DFT results

With PBE, we obtain for Hg$_2$PBr (R$\bar{3}$m, No. 166) a volume per atom of 25 A^3/atom.

Calculations on PbSnAs2 (R3m) (-1.6% biaxial strain in the (0001) plane) with SevenNet-l3i5+D3(BJ) (machine-learned potential) yield a volume per atom of 33 A^3/atom.

With PBEsol, we obtain for Nb$_3$AsP$_2$ (Cm, No. 8) (ordered Cm structure with 25% unlike-atom pairs) a volume per atom of 16 A^3/atom.

Calculations on Sn$_2$SiGeS$_4$Se$_4$ (C2, No. 5) with r²SCAN yield a volume per atom of 28 A^3/atom.